bare (110)-oriented molybdenum surface, surface Mo atom (bonded to 10 Mo, and to N of the adsorbate; 0.1 Å above the adsorbate-free surface's top heavy atom) beside intact adsorbed pyridine, adsorbed at an areal density of 0.89/nm² by PBEsol ΔSCF on r2SCAN+rVV10 geometries (remark: its lab check passed, but had no case like this) => Mo 3d5/2 core-level binding energy (CLBE, Fermi-level reference, aligned to one measured peak) 227.94 eV, ΔBE(Mo 3d5/2) vs. the substrate peak 0.04 eV